Relaxed structures from a DFT study of atomic N adsorbed on bare Nb(110)

They can include metastable forms and reference structures, such as a clean host or a free molecule. Learned potentials proposed many of the starting structures, and made any amorphous part.

A slab (NNb64), relaxed in r2SCAN+rVV10 with the first 32 atoms held:
65
Lattice="11.4108 0 0 -3.8036 10.7582 0 0 0 24" pbc="T T F"
Nb 0.951 1.345 5
Nb 3.804 1.345 5
Nb 6.656 1.345 5
Nb 9.509 1.345 5
Nb 0 4.034 5
Nb 2.853 4.034 5
Nb 5.705 4.034 5
Nb 8.558 4.034 5
Nb -0.951 6.724 5
Nb 1.902 6.724 5
Nb 4.755 6.724 5
Nb 7.607 6.724 5
Nb -1.902 9.413 5
Nb 0.951 9.413 5
Nb 3.804 9.413 5
Nb 6.656 9.413 5
Nb 0 0 7.329
Nb 2.853 0 7.329
Nb 5.705 0 7.329
Nb 8.558 0 7.329
Nb -0.951 2.689 7.329
Nb 1.902 2.689 7.329
Nb 4.755 2.689 7.329
Nb 7.607 2.689 7.329
Nb -1.902 5.379 7.329
Nb 0.951 5.379 7.329
Nb 3.804 5.379 7.329
Nb 6.656 5.379 7.329
Nb -2.853 8.069 7.329
Nb 0 8.069 7.329
Nb 2.853 8.069 7.329
Nb 5.705 8.069 7.329
Nb 0.952 1.344 9.641
Nb 3.804 1.331 9.645
Nb 9.509 1.359 9.645
Nb -0.013 4.03 9.645
Nb 2.816 3.983 9.615
Nb -1.888 9.417 9.645
Nb 6.692 9.465 9.615
Nb 6.656 1.345 9.654
Nb 5.688 4.029 9.677
Nb 8.545 4.043 9.675
Nb -0.951 6.724 9.653
Nb 1.902 6.707 9.676
Nb 4.754 6.724 9.74
Nb 7.606 6.742 9.677
Nb 0.964 9.404 9.674
Nb 3.82 9.419 9.677
Nb 5.662 0.022 11.909
Nb 0.053 0.072 11.909
Nb 8.521 0.082 11.914
Nb 1.851 2.616 11.91
Nb 4.789 2.609 11.914
Nb 7.651 2.667 11.908
Nb 10.439 2.704 11.922
Nb -1.866 5.346 11.908
Nb 0.862 5.386 11.913
Nb 6.557 5.449 11.867
Nb 2.95 8 11.867
Nb -2.765 8.063 11.914
Nb -0.035 8.103 11.908
Nb -0.929 10.742 11.922
Nb 3.591 5.08 11.974
Nb 5.916 8.369 11.974
N 4.753 6.724 12.116

A slab (NNb64), relaxed in rev-vdW-DF2 with the first 32 atoms held:
65
Lattice="11.4062 0 0 -3.8021 10.7539 0 0 0 23.9904" pbc="T T F"
Nb 0.951 1.345 4.998
Nb 3.803 1.345 4.998
Nb 6.653 1.345 4.998
Nb 9.505 1.345 4.998
Nb 0 4.032 4.998
Nb 2.852 4.032 4.998
Nb 5.703 4.032 4.998
Nb 8.555 4.032 4.998
Nb -0.951 6.721 4.998
Nb 1.901 6.721 4.998
Nb 4.753 6.721 4.998
Nb 7.604 6.721 4.998
Nb -1.901 9.409 4.998
Nb 0.951 9.409 4.998
Nb 3.803 9.409 4.998
Nb 6.653 9.409 4.998
Nb 0 0 7.326
Nb 2.852 0 7.326
Nb 5.703 0 7.326
Nb 8.555 0 7.326
Nb -0.951 2.688 7.326
Nb 1.901 2.688 7.326
Nb 4.753 2.688 7.326
Nb 7.604 2.688 7.326
Nb -1.901 5.377 7.326
Nb 0.951 5.377 7.326
Nb 3.803 5.377 7.326
Nb 6.653 5.377 7.326
Nb -2.852 8.066 7.326
Nb 0 8.066 7.326
Nb 2.852 8.066 7.326
Nb 5.703 8.066 7.326
Nb 0.951 1.344 9.65
Nb 2.816 3.983 9.622
Nb 6.689 9.459 9.622
Nb 3.804 1.329 9.651
Nb 6.654 1.344 9.658
Nb 9.503 1.359 9.651
Nb -0.015 4.029 9.65
Nb 5.686 4.027 9.679
Nb 8.54 4.043 9.677
Nb -0.951 6.721 9.658
Nb 1.902 6.704 9.679
Nb 4.753 6.721 9.738
Nb 7.603 6.739 9.679
Nb -1.886 9.412 9.651
Nb 0.965 9.399 9.677
Nb 3.819 9.415 9.679
Nb 5.668 0.013 11.912
Nb 0.051 0.071 11.915
Nb 8.52 0.086 11.917
Nb 1.851 2.618 11.916
Nb 4.787 2.604 11.917
Nb 7.639 2.676 11.912
Nb 10.436 2.703 11.92
Nb -1.878 5.348 11.912
Nb 0.86 5.381 11.917
Nb 6.556 5.446 11.874
Nb 2.949 7.997 11.874
Nb -2.76 8.061 11.917
Nb -0.024 8.094 11.911
Nb -0.93 10.739 11.921
Nb 3.589 5.076 11.976
Nb 5.916 8.367 11.976
N 4.753 6.721 12.103

A slab (NNb64), relaxed in vdW-DF2 with the first 32 atoms held:
65
Lattice="11.7131 0 0 -3.9044 11.0433 0 0 0 24.636" pbc="T T F"
Nb 0.976 1.381 5.133
Nb 3.905 1.381 5.133
Nb 6.832 1.381 5.133
Nb 9.761 1.381 5.133
Nb 0 4.141 5.133
Nb 2.929 4.141 5.133
Nb 5.856 4.141 5.133
Nb 8.785 4.141 5.133
Nb -0.976 6.902 5.133
Nb 1.952 6.902 5.133
Nb 4.881 6.902 5.133
Nb 7.809 6.902 5.133
Nb -1.952 9.662 5.133
Nb 0.976 9.662 5.133
Nb 3.905 9.662 5.133
Nb 6.832 9.662 5.133
Nb 0 0 7.523
Nb 2.929 0 7.523
Nb 5.856 0 7.523
Nb 8.785 0 7.523
Nb -0.976 2.76 7.523
Nb 1.952 2.76 7.523
Nb 4.881 2.76 7.523
Nb 7.809 2.76 7.523
Nb -1.952 5.521 7.523
Nb 0.976 5.521 7.523
Nb 3.905 5.521 7.523
Nb 6.832 5.521 7.523
Nb -2.929 8.283 7.523
Nb 0 8.283 7.523
Nb 2.929 8.283 7.523
Nb 5.856 8.283 7.523
Nb 0.976 1.38 9.909
Nb 3.908 1.364 9.909
Nb 6.833 1.38 9.916
Nb 9.756 1.397 9.909
Nb -0.017 4.139 9.908
Nb 2.894 4.092 9.882
Nb 5.837 4.137 9.933
Nb 8.766 4.155 9.932
Nb -0.976 6.902 9.916
Nb 1.955 6.883 9.933
Nb 7.806 6.921 9.933
Nb 0.995 9.649 9.932
Nb -1.935 9.664 9.909
Nb 3.924 9.667 9.933
Nb 6.867 9.712 9.882
Nb 4.88 6.902 9.973
Nb 0.042 0.058 12.22
Nb 8.752 0.085 12.225
Nb 1.911 2.703 12.221
Nb 4.913 2.676 12.225
Nb 7.837 2.762 12.221
Nb 10.711 2.779 12.224
Nb 0.886 5.524 12.225
Nb 9.769 5.494 12.221
Nb 6.739 5.588 12.172
Nb 3.022 8.216 12.172
Nb -2.837 8.279 12.225
Nb -0.008 8.309 12.221
Nb -0.95 11.025 12.225
Nb 1.923 11.042 12.222
Nb 3.697 5.228 12.298
Nb 6.064 8.577 12.298
N 4.881 6.902 12.432

A slab (NNb64), relaxed in RPBE with the first 32 atoms held:
65
Lattice="11.5317 0 0 -3.8439 10.8722 0 0 0 24.2544" pbc="T T F"
Nb 0.961 1.359 5.053
Nb 3.844 1.359 5.053
Nb 6.727 1.359 5.053
Nb 9.61 1.359 5.053
Nb 0 4.077 5.053
Nb 2.883 4.077 5.053
Nb 5.766 4.077 5.053
Nb 8.649 4.077 5.053
Nb -0.961 6.795 5.053
Nb 1.922 6.795 5.053
Nb 4.805 6.795 5.053
Nb 7.688 6.795 5.053
Nb -1.922 9.513 5.053
Nb 0.961 9.513 5.053
Nb 3.844 9.513 5.053
Nb 6.727 9.513 5.053
Nb 0 0 7.407
Nb 2.883 0 7.407
Nb 5.766 0 7.407
Nb 8.649 0 7.407
Nb -0.961 2.717 7.407
Nb 1.922 2.717 7.407
Nb 4.805 2.717 7.407
Nb 7.688 2.717 7.407
Nb -1.922 5.436 7.407
Nb 0.961 5.436 7.407
Nb 3.844 5.436 7.407
Nb 6.727 5.436 7.407
Nb -2.883 8.155 7.407
Nb 0 8.155 7.407
Nb 2.883 8.155 7.407
Nb 5.766 8.155 7.407
Nb 2.847 4.025 9.72
Nb 6.763 9.565 9.72
Nb 3.847 1.342 9.753
Nb 0.961 1.359 9.752
Nb 6.727 1.359 9.761
Nb 9.606 1.376 9.754
Nb -0.017 4.074 9.753
Nb 5.747 4.072 9.78
Nb 8.631 4.09 9.78
Nb -0.961 6.795 9.761
Nb 1.924 6.776 9.781
Nb 4.805 6.795 9.84
Nb 7.685 6.814 9.78
Nb -1.905 9.515 9.753
Nb 0.978 9.501 9.78
Nb 3.863 9.518 9.781
Nb 5.732 0.012 12.025
Nb 0.048 0.067 12.021
Nb 8.615 0.081 12.028
Nb 4.838 2.638 12.028
Nb 1.875 2.651 12.022
Nb 7.721 2.707 12.025
Nb 10.543 2.738 12.033
Nb -1.9 5.408 12.025
Nb 0.875 5.441 12.028
Nb 6.621 5.511 11.986
Nb -2.795 8.149 12.028
Nb 2.989 8.079 11.986
Nb -0.022 8.181 12.024
Nb -0.933 10.852 12.033
Nb 3.636 5.143 12.089
Nb 5.974 8.448 12.089
N 4.805 6.795 12.257
